Q: What does optB88-vdW//rev-vdW-DF2 give for the decomposition of surface-bound SiBrI3 to surface-bound SiI3 and Br on Si-terminated ZrSi2(021) (c < a < b) (remark: the same calculation in rev-vdW-DF2 missed its lab check; the surface itself rearranges; only an estimate, as no saddle converged)?
A: The energy of the transition state relative to the gas-phase reactant is -0.87 eV.

Q: What does r2SCAN meta-GGA give for H interstitial at the Lomer dislocation in carbon (Fd-3m) (Burgers vector 1/2⟨110⟩, line along ⟨110⟩, glide plane (001), core structure: 5/7 ring, one defect per 10.1 Å of line) (remark: the crystal between the cell's cores is strongly sheared)?
A: The distance from H to its nearest atom (in the bulk, charge 0) is 1.13 Å, the Löwdin charge of H (in the bulk, charge 0) is 0.22 e, the Hirshfeld moment of H (in the bulk, charge 0) is 0.04 μB and the relaxation volume (in the bulk, charge 0) is 5.0 Å³.

Task: estimate the HSE06 on r2SCAN geometries result for an In atom (bonded to 6 O; to 5 O without the defect; 1.97 Å from the defect) at an O vacancy (charge +2; the missing O was bonded to 2 In and 2 Zn; nearest metals In at 2.0 Å, In at 2.2 Å, Zn at 2.6 Å, Zn at 2.9 Å and Zn at 3.1 Å) in amorphous phase of In-Ga-Zn-O with 3:1:1 cation stoichiometry (remark: such values missed their lab check, which had only other elements; a learned potential made the glass; includes a lasting rearrangement of the glass).
Answer: quadrupole coupling C_Q of ¹¹⁵In 189 MHz

Task: estimate the ωB97X-D3(BJ) result for gaseous S(NHMe)(NEtMe)⁻ (doublet, in loosely held pieces, anion of: (ethylmethylamido)(methylamido)sulfur) (remark: the ion is at best metastable).
Answer: zero-point energy 4.399 eV

Task: estimate the TASK result for interstitial O near the interface of amorphous HfO2 on amorphous SiO2 (1.0 Å into the amorphous HfO2 from interface 2, bonded to 2 Hf + 1 O at charge +2, bonded to 2 Hf + 1 Si at charge -2) (remark: one site in one model; a metastable level in HSE06; the defect moves or rebonds away from this site; not converged with the cell's size; the same calculation in HSE06 missed its lab check).
Answer: transition level above valence band of amorphous HfO2 (-1/-2) 1.18 eV

Q: What does r2SCAN+rVV10 give for Co-for-Sc substitution at the Al3Sc(111)‖bilayer-graphene coincidence interface (solute at the most open Sc position (substitutional), 0.87 nm² per solute, 3:16 matched surface cells, 30° in-plane twist, 1.8% and 1.8% strain on graphene) (remark: not checked against measurements; an idealized interface, with no sites tried inside the graphene)?
A: The segregation energy from a substitutional site in bulk Al3Sc (negative if bound) is -0.73 eV.

Task: estimate the RPBE//rev-vdW-DF2 result for H2O adsorbed on CH2CHCH2-precovered Rh(111) with 3.0 CH2CHCH2 per nm² (1.01 nm² surface supercell) (remark: the same calculation in rev-vdW-DF2 missed its lab check on clean surfaces; it binds differently on the clean surface).
Answer: change in adsorption energy from the clean surface (positive if weaker) 0.12 eV

Task: estimate the HSE06 hybrid DFT result for the calcium-zirconium pair (Ca_Ga–Zr_Ga) in monoclinic gallia (charge +1, spin 1/2, on the Ga site with 6 O at a mean 2.00 Å and the Ga site with 6 O at a mean 2.00 Å, about C1 symmetry, nucleus: Zr with 6 O at 1.96 to 2.18 Å, part of the defect, 5.15 Å from the atom with the most spin).
Answer: quadrupole coupling eQVzz/h of ⁹¹Zr 12.2 MHz, field-gradient asymmetry η 0.73 and net spin on the atom (in its Voronoi cell) 0.000 electrons